DFT results

compound & symmetry & system & functional & result \\
\hline
orthorhombic AlOBr & Pmmn, orthorhombic & - & r²SCAN+rVV10 & volume 16.4 Å3/atom \\
Li7Pt2As3 & P-3m1 & - & r2SCAN meta-GGA & volume 14.4 Å3/atom \\
monoclinic TlNi(CN)$_{3}$ & C2, monoclinic & non-spin-polarized & r2SCAN meta-GGA & enthalpy of formation 0.24 eV per atom \\
monoclinic NaSbSe$_{2}$ & C2/c, monoclinic & - & DFT (PBE) & total magnetic moment per atom 0.00 μB per atom \\